Calculated properties

At the r2SCAN+rVV10 level, the reaction N-H* + Hf(OtBu)4 → N-Hf(OtBu)3* + tBuOH (Hf(OtBu)4 = tetrakis(tert-butoxo)hafnium) at a full inhibitor layer of butanal (bound by butanal → C4H8O*; 0.9 per nm²) on NH2/NH-terminated amorphous Si3N4 (4.3 NH2/nm², 4.3 NH/nm²) (1.16 nm² cell) (remark: an unconfirmed saddle; one patch of a glass that a learned potential made; the slab has a lower form) shows a r‡(H–O) for the reacting atoms of 1.24 angstrom, a r‡(Hf–N) for the reacting atoms of 2.34 angstrom, a r‡(N–H) for the reacting atoms of 1.28 angstrom and a r‡(Hf–O) for the reacting atoms of 2.29 angstrom.